DFT-r2SCAN gives a neutral argon interstitial defect (Ar_i) in CoIrSr2Si2 (space group P-4m2) (supercell of 24 atoms) an electronic density of states near the Fermi level (within about 0.4 eV) of 0.468 states/eV per atom.

DFT (LDA) gives Pt substituting for Zr in 1T-ZrTe2 (space group P-3m1) (1 in 9) (remark: doubtful) an electronic density of states near the Fermi level (within about 0.4 eV) of 0.350 states/eV per atom.

DFT-PBEsol gives a neutral nitrogen interstitial defect (N_i) in ZnCuTi6 (space group P4/mmm) (supercell of 32 atoms) an electronic density of states near the Fermi level (within about 0.4 eV) of 1.224 states/eV per atom.

DFT-r2SCAN gives zirconium on the molybdenum site (Zr_Mo) in molybdenum diphosphide (MoP2) (space group Cmc21) (1 of 12 replaced) an electronic density of states near the Fermi level (within about 0.4 eV) of 0.203 states/eV per atom.

rMS-RPBEl gives Cu4Pt7 (space group P-1) an electronic density of states near the Fermi level (within about 0.4 eV) of 0.888 states/eV per atom.

BEEF-vdW gives chlorine on the oxygen site (Cl_O) (site 3 of 3) in Ca6O5F (space group C2/m) (1 of 15 replaced) an electronic density of states near the Fermi level (within about 0.4 eV) of 0.236 states/eV per atom.

r2SCAN+rVV10 predicts that MoTaSe2Te2 (space group P3m1) has an electronic density of states near the Fermi level (within about 0.4 eV) of 0.321 states/eV per atom and a near-EF spin polarization of -17.62 %.

DFT-HSE06 gives In substituting for Sn in MgRhCuSn (space group F-43m) (7.69% In) an electronic density of states near the Fermi level (within about 0.4 eV) of 0.324 states/eV per atom.

N12 gives a neutral N vacancy (site 4 of 4) in Hf2Zr5C3N4 (space group Cm) (42-atom cell) an electronic density of states near the Fermi level (within about 0.4 eV) of 0.233 states/eV per atom.

r2SCAN+SOC predicts that YbRh6P4 (space group P3) has an electronic density of states near the Fermi level (within about 0.4 eV) of 1.290 states/eV per atom.

DFT (LDA) predicts that Al3RhHf2 (space group R-3m) has an electronic density of states near the Fermi level (within about 0.4 eV) of 0.790 states/eV per atom.

DFT-r2SCAN predicts that antimony on the tellurium site (Sb_Te) (next to 1 Ag and 3 Ga) in silver gallium telluride (AgGaTe2) (space group R3m) (1 of 14 replaced) has an electronic density of states near the Fermi level (within about 0.4 eV) of 0.208 states/eV per atom.